DFT results

GeCSe4 [C2/m], at 1.5 GPa
functional: PBEsol
lattice parameter a: 11.07 Å
lattice parameter b: 6.203 Å
unit-cell edge length c: 8.292 Å
volumetric mass density: 4.673 g/cm3
⟨d_NN⟩: 2.035 Å
shortest bond length from Se to its first coordination sphere: 1.826 Å

NiCuIn2 [C2/m, monoclinic]
functional: PBEsol
V/N: 17.3 Å³/atom

TiMo [Pm-3m, cubic]
functional: r2SCAN
remark: doubtful: it includes the strain energy of another functional's geometry
formation energy per atom: 0.02 eV per atom

Ba2PbSn3O9 [P4/mmm, tetragonal]
functional: PBE
remark: doubtful
hole conductivity effective mass (directional harmonic mean): 1.511 m_0

cubic CdS [F-43m, cubic]
functional: HSE06
theoretical E_gap: 1.86 eV
experiment: band gap 2.4 eV (zincblende, 300 K, direct)

SrGa3 [Pm-3m, cubic]
functional: PBE
V/N: 23.3 Å³/atom

AlPO4 [P21, monoclinic]
functional: PBEsol
remark: doubtful: it includes the strain energy of another functional's geometry
ΔE (vs. I-4 phase): 3.05 meV atom⁻¹

Y2ScAlO6 [R-3, rhombohedral]
functional: PBEsol
C13: 60.50 GPa
C33: 243.4 GPa
C44: 61.14 GPa
ν (Hill average): 0.281
polycrystalline P-wave velocity: 7.161 km/s
aggregate shear-wave velocity V_S: 3.955 km/s